compound & symmetry & system & experiment & method & calculated band-gap energy [eV] \\
\hline
Bi$_2$ZnS$_4$ & - & freestanding sheet & - & DFT (LDA) & 1.09 \\
rock-salt AgCl & Fm-3m & +1.5% uniaxial strain along [110] & unstrained AgCl (rock-salt, Fm-3m): band gap 3.2 eV (300 K, indirect) & HSE06@PBE & 2.31 \\
monoclinic ZnBe$_3$O$_3$Se & Pm & uniaxial strain ε = +1.5% along [100] & - & HSE06@PBE & 1.20 \\
cubic MoPbO$_3$ & Pm$\bar{3}$m & at 20 gigapascals & - & HSEsol & 0.00 \\